Calculated properties

| Formula | Symmetry | Case | Method | Result |
|---|---|---|---|---|
| SnCdSe$_2$ | P4/mmm, tetragonal | In on the Cd site, 1 out of 8 | r2SCAN meta-GGA | substitutional energy 0.09 eV |
| Ba$_2$SrInGaSn$_2$ | P1, triclinic | - | MS0 | DOS within ~0.4 eV of E$_F$ 0.364 states/eV per atom |